## HfZrO4 (Pc), F on O's site next to Ta on Hf's site, polar orthorhombic phase, Hf and Zr in alternate (001) planes, charge -1, spin 1/2, on the O site with 2 Hf and 2 Zr at a mean 2.19 Å, about C1 symmetry, nucleus: Zr with 6 O at 1.99 to 2.29 Å and 1 F at 2.33 Å, 3.88 Å from the atom with the most spin
DD-PBE0 on HSE06 geometries results
remark: this charge is never the stable one
net spin on the atom (in its Voronoi cell): 0.013 electrons

## Hf(cyclo[CCHCHCHCH])(CH3)2Cp adsorbed on Si-terminated HfSi(210) (axes b < c < a)
rev-vdW-DF2 results
remark: this method missed its lab check; an adsorbate's ring lies on the surface, and has nearly left its metal
formation energy (against Hf(s), CH4(g) and H2(g)): 9.36 eV

## Si(100)(2×1)-Cl, one Cl atop each dimer atom, etch step Cl(g) → Cl (on its neighbour Si), with none of the surface's bonds parted (the first reaction of Cl• near the C-Si back bond of (*Si)2(*SiCl)CCl; C in place of the reacting Si atom), surface area of 1.18 nm² per cell
rev-vdW-DF2//r2SCAN+rVV10 results
remark: r2SCAN+rVV10 missed its lab check on barriers; another bond may react more easily; its electronic state is in doubt; semilocal DFT tends to lower or remove radicals' barriers; the etchant has already bound at the start; the saddle may be that of another motion; without the halogen atom's spin-orbit coupling
transition-state energy (relative to the separated reactants): -1.48 eV

## hydroxylated α-Al2O3(0001) with a bridging OH density of 15.3 nm⁻², band of the Ru-C stretch of CH bonded to two C and Ru (mixed with the skeletal bend at CH bonded to two C and Ru; the lower in wavenumber of 2 such; one mode per cell) at the reacting site after the step Ru(chd)(CO)3 → Ru(chd)(CO)2* + CO (chd = 1,3-cyclohexadiene), in-plane cell area of 1.4 nm²
rev-vdW-DF2 results
remark: not checked against measurements; the product may have lower forms
infrared intensity (per cell, field normal to the surface): 0.2 km/mol

## β-Si3N4(0001) surface with 6.0 NH2 and 6.0 NH groups per nm², etch step (*N)2(*NH)SiF + HF(g) + NH3(g) → (*N)2SiF2···*NH2 + NH3(g) (HF adding across the Si-N back bond (to *NH), with NH3 as the proton's relay), surface area of 1.50 nm² per cell
ωB97M-V//r2SCAN+rVV10 with a CCSD(T) cluster correction results
remark: not checked against measurements
co-adsorption energy of both molecules before reaction (negative if bound): -1.11 eV
reaction energy (from the separated reactants to the separated products): 0.28 eV
reaction energy (from the separated reactants to the adsorbed products, before desorption): -0.14 eV
desorption energy of the gaseous product: 0.42 eV

## gas-phase loss of THF from YCl3(thf), thf: tetrahydrofuran
B2GP-PLYP-D3(BJ)//ωB97X-D3(BJ) results
remark: not checked against measurements
bond dissociation energy at 0 K: 1.70 eV

## non-crystalline In–Ga–Zn oxide with [In]:[Ga]:[Zn] = 2:3:1, O atom (neighbours Ga at 1.87 Å (which has 6 O), In at 2.08 Å (6 O), In at 2.12 Å (5 O); 3.84 Å from the defect) at an O vacancy (charge +2; the missing O was bonded to 2 In and 2 Zn; nearest metals In at 1.8 Å, Zn at 2.0 Å, Zn at 2.3 Å, In at 3.0 Å and Ga at 3.3 Å)
LAK ΔSCF on r2SCAN geometries results
remark: not checked against measurements; a learned potential made the glass; without the cell's charged background, about 0.2 eV higher per unit of positive charge
core-level O 1s binding-energy shift (relative to its element's mean in the defect-free film): -0.71 eV

## MoO2I2* → MoO2I* + I* on Mo(111)
r2SCAN+rVV10//rev-vdW-DF2 results
remark: the same calculation in rev-vdW-DF2 missed its lab check; it probably has a faster way to split
energy of the transition state relative to the gas-phase reactant: -7.45 eV

## zinc-blende AsGa, oxygen substitutional on arsenic (O_As), M_tot = 0 μ_B at q = +1, M_tot = 1 μ_B at q = 0
HSE06 results
remark: one charge is never the lowest (negative U); such energies were too low in their lab check
vertical photoionization energy (electron release from charge 0): 0.76 eV
vertical emission energy if radiative (hole capture at charge 0): 0.59 eV
vertical photoionization energy (hole release from charge +1): 1.34 eV

## gas-phase protolysis TaH3Cp2 + HI → TaH3CpI + CpH
ωB97X-D3(BJ) results
Ta-C distance (reacting bond in the first reactant): 2.38 Å
Ta-C Mayer bond order (reacting bond in the first reactant): 2.00
Hirshfeld charge on the Ta in the first reactant: 0.25 e
H-I distance (reacting bond in the second reactant): 1.61 Å
H-I Mayer bond order (reacting bond in the second reactant): 0.99

## Nb_5/α-cristobalite SiO2(101) with 4.9 single Si–OH groups per nm², lowest total energy among the structures sampled, no cluster-surface reaction
GGA-PBEsol results
remark: the same calculation in r2SCAN+rVV10 missed its lab check; may include a change of the surface itself; rests on an intact structure that is metastable against reacting with the surface
binding energy per atom against isolated adatoms (positive if bound): 3.81 eV
energy to detach one atom as an isolated adatom: 5.36 eV
energy per atom relative to the bulk metal: 2.85 eV
energy to split into adsorbed clusters of 3 and 2 atoms: 4.84 eV

## CH3CH2CH2CH3* → CH3CH2CH2CH2* + H* on Ir(100)
optB88-vdW//rev-vdW-DF2 results
remark: not checked against measurements
reaction energy (each species adsorbed separately): -0.29 eV

## the gas-phase ion-pair formation e⁻ + SeH(NEt2) → Se(NEt2)⁺ + H⁻ + e⁻
r2SCAN-D4//ωB97X-D3(BJ) results
remark: not checked against measurements
thermochemical threshold energy at 0 K: 9.39 eV

## freestanding ZrO2 membrane with (111) faces and 6 cation layers, derived from the monoclinic P21/c polymorph, bare, doped with 1 La for Zr and 1 interstitial H per 49 Å² cell, dopants in the middle layers
r2SCAN on r2SCAN+rVV10 geometries results
remark: not checked against measurements
solution energy (taking up hexagonal La2O3 and H2O and giving off monoclinic ZrO2): 0.765 eV per La
magnitude of the change on doping in the vacuum-level step: 0.04 eV

## reaction AlH2(iPr-amd)* → AlH2* + iPr-amd* on Al/Cu-terminated θ-CuAl2(101), iPr-amd: N,N'-diisopropylacetamidinate
rev-vdW-DF2 results
remark: this method missed its lab check
activation barrier from the adsorbed reactant: 0.98 eV
energy of the transition state relative to the gas-phase reactant: -0.39 eV

## PtAl2 (Fm-3m), fluorite-type structure, in hydrostatic tension
r²SCAN results
remark: past the first instability in r2SCAN
strain energy (at 12% mean linear strain): 662.1 meV/atom
strain energy (at 14% mean linear strain): 844.0 meV/atom
strain energy (at 16% mean linear strain): 1032.3 meV/atom
strain energy (at 18% mean linear strain): 1223.0 meV/atom